{"compound": "rhombohedral WS₂", "system": "sheet, 2 layers thick", "method": "HSE06@PBE", "remark": "doubtful", "conduction band minimum below the vacuum level [eV]": 3.51}
{"compound": "Y₂Hf₂O₇(0 1 0) slab", "space_group": "C2/m", "system": "9.4 Å thick", "method": "PBEsol", "conduction band minimum below the vacuum level [eV]": 2.18}
{"compound": "Ru₂Ni₂SiGe(112̄0) slab", "space_group": "P3m1", "system": "8.2 Å thick", "method": "PBE", "DOS within ~0.2 eV of EF [states/eV per atom]": 0.903}
{"compound": "PdSe2", "space_group": "Pa-3", "system": "(110) surface, 6.7 Å film", "method": "optB88-vdW", "remark": "doubtful: it includes the strain energy of another functional's geometry", "surface energy per unit area [J/m2]": 0.74}
{"compound": "D023 HfAl₃(1 0 0) slab", "system": "3.9 Å thick", "method": "MACE-MPA-0 (machine-learned potential)", "surface energy per unit area [J/m2]": 1.58}
{"compound": "MgZrN2", "space_group": "R-3m", "system": "(11-20) surface, 8.0 Å film", "method": "PBEsol", "conduction band minimum below the vacuum level [eV]": 2.77}
{"compound": "YCuAs₂", "space_group": "P4/nmm", "method": "LDA", "DOS within ~0.2 eV of EF [states/eV per atom]": 0.252}
{"compound": "CuZnSn", "space_group": "Fmmm", "method": "PBE", "DOS within ~0.2 eV of EF [states/eV per atom]": 0.293}
{"compound": "TaMoN2", "space_group": "P3", "system": "V substituting for Mo (site 2 of 3), 1 in 9", "method": "r2SCAN", "energy of substitution [eV]": -1.97}
{"compound": "Cs₂SiAsP", "space_group": "Ima2", "method": "HSE06@PBE", "calculated widest band gap in the vicinity of the Fermi level [eV]": 1.927, "calculated E_gap (HOMO-LUMO) [eV]": 1.927}
{"compound": "4Hb-TaSe2", "space_group": "P63/mmc", "system": "neutral Ta vacancy (site 2 of 2), 36-atom cell, Se-rich", "method": "PBE+D3(BJ)", "defect formation enthalpy ΔHf [eV]": 1.82}
{"compound": "Ag(112̄0) slab", "space_group": "R3̄m", "system": "4.3 Å thick", "method": "PET-OMAD-S (machine-learned potential)", "surface energy per unit area [J/m2]": 1.23, "observed": "Ag (Fm-3m): mean surface energy 1.14 J/m² (crystal-vapour)"}